DFT results

| Formula | Case | Functional | Remark | Energy of the activated complex relative to the free gas and the bare glass [eV] | Ea (from the molecule's lowest state next to the bond) [eV] |
|---|---|---|---|---|---|
| borophosphosilicate glass (BPSG) with 3 B and 2 P atoms per 14 Si atoms (Si28B6P4O75 cell) | reaction P-O + HF → P-F + H-O of one molecule with one P-O bond, at one 1.56 Å bond picked as typical, with the attacked P bonded to 4 O, and the leaving O to 1 P and 1 Si at an angle of 134° to the bond | rev-vdW-DF2 on r2SCAN+rVV10 geometries | barely checked against measurements; the glass is a bond-switching model; probably about 0.2 eV too low, to judge by coupled cluster on molecules; the highest of 2 saddles; the H passes by way of another atom; a higher saddle may lie on the way | 0.98 | 1.43 |